Q: What does r²SCAN give for the tetragonal Rh3BSn (1 0 0) surface (space group I4/mcm) (5.7-Å-thick slab)?
A: The mean distance to the nearest neighbour is 2.118 Å, the distance between the film's outermost nuclei is 4.702 Å and the shortest distance between two atoms is 1.919 Å.

Task: estimate the PET-OMat-S+D3(BJ) (machine-learned potential) result for In2PBi (space group I-42d).
Answer: volume 31.3 Å³/atom

Q: What does HSE06 give for cubic CoIrSc2 (space group Fm-3m) (remark: doubtful: it includes the strain energy of another functional's geometry)?
A: The energy of formation is -0.92 eV/atom.

Task: estimate the HSE06 result for the monoclinic HgBa2AsSb (0 1 0) surface (space group P21/m) (4.7-Å-thick slab).
Answer: ionization energy 4.02 eV

Task: estimate the r2SCAN+rVV10 result for Co substituting for Mn in TiMnRuAl (space group F-43m) (1 in 8) (remark: doubtful: it includes the strain energy of another functional's geometry).
Answer: substitution energy -1.03 eV

Q: What does PET-OMAD-S (machine-learned potential) give for the point defect Ta_Ti in cubic PtTi3 (space group Pm-3n) (substituted fraction x = 1/24)?
A: The substitution energy is 0.27 eV.

Q: What does AM05 give for the tetragonal AgLuTe2 (0 0 1) surface (space group P-421m) (9.2-Å-thick slab)?
A: The ionization energy is 5.23 eV.

Task: estimate the r²SCAN result for the neutral point defect Bi_Co in trigonal BiCo2O6 (space group P-31m) (vs. pure elements, 27 atoms/cell).
Answer: defect formation energy 1.92 eV

Q: What does HSE06 give for the (100) surface of Mn2CoNi (space group I-4m2) (3.5 Å film)?
A: The net moment is 2.84 μB/atom.

Q: What does OFR2 give for the point defect Ca_Sr (12-fold site) in trigonal In3Sr9O2 (space group P-3m1) (substituted fraction x = 1/18) (remark: doubtful: it includes the strain energy of another functional's geometry)?
A: The substitution energy is -0.09 eV.

Task: estimate the PBEsol result for the neutral point defect V_O (next to 1 Mn and 2 Pt) in a sheet of Pt3MnO8 (36 atoms/cell) (remark: not the ground state).
Answer: theoretical widest gap near the Fermi level 0.836 eV and theoretical gap between filled and empty levels 0.836 eV

Q: What does r2SCAN+D3(BJ) give for tetragonal Zr4O4TeS3 (space group I4mm) (remark: doubtful)?
A: The mean electron mass is 0.43 m_e.

Task: estimate the r²SCAN result for the point defect Bi_Te (next to 2 Cd and 2 Hg) in monoclinic HgCd4S3Te2 (space group Cm) (substituted fraction x = 1/6).
Answer: lattice constant a 14.54 Å, lattice constant b 4.254 Å, lattice constant c 10.73 Å, mean distance from the doped site to its 4 nearest neighbours 2.833 Å and change in volume per atom 0.124 %

Q: What does v2-sregTM give for the tetragonal InAu2Mg3 (1 0 1) surface (space group P4/mmm) (9.5-Å-thick slab) (remark: doubtful)?
A: The density of states within about 0.2 eV of the Fermi level is 0.341 states/eV per atom.

Task: estimate the TM result for the point defect Al_Ge (site 5 of 6) in triclinic ordered Sn0.3125Ge0.375Si0.3125 (space group P1) (substituted fraction x = 1/12).
Answer: theoretical gap between filled and empty levels 0.000 eV

Task: estimate the HSE06 result for tetragonal AuRhFe2 (space group P4/mmm).
Answer: density of states within about 0.4 eV of the Fermi level 0.404 states/eV per atom, spin polarisation near the Fermi level -55.49 % and largest spin moment on one atom 3.429 μB

Task: estimate the HSE06 result for orthorhombic MoV2HfO10 (space group Pmn21).
Answer: lattice constant a 5.583 Å, lattice constant b 11.93 Å and lattice constant c 7.025 Å

Q: What does HSE06 give for the point defect La_Y (next to 6 S) in monoclinic Y6Se2S3 (space group C2/m) (substituted fraction x = 1/18)?
A: The substitution energy is -0.23 eV.

Q: What does LDA give for the neutral point defect Vac_O (4-fold site) in trigonal V2MnBaLi2O8 (space group P-3) (42 atoms/cell)?
A: The net spin moment of the cell is 15 μB and the largest spin moment on one atom is 4.287 μB.

Q: What does r²SCAN give for orthorhombic Hg2Cd2SSe3 (space group Amm2) (remark: doubtful: the gap is so narrow that the bands may be inverted)?
A: The hole mass (harmonic mean over directions) is 0.091 m_e.

Q: What does r2SCAN+SOC give for the (100) surface of Hf2Nb3C2N3 (space group C2/m) (13.8 Å film)?
A: The density of states within about 0.2 eV of the Fermi level is 0.433 states/eV per atom.

Q: What does optPBE-vdW give for orthorhombic Ti3NTe (space group Cmcm)?
A: The density of states within about 0.4 eV of the Fermi level is 0.730 states/eV per atom.

Task: estimate the r²SCAN result for a neutral C vacancy (site 2 of 4) in Ge2Si3C2 (space group Cm) (42-atom cell, from the pure elements).
Answer: defect formation energy -0.20 eV

Task: estimate the LDA result for the point defect Ge_As (site 1 of 2) in tetragonal ordered Ca4As2.5P0.5 (space group I-4) (substituted fraction x = 1/10) (remark: doubtful: it includes the strain energy of another functional's geometry).
Answer: substitution energy 1.56 eV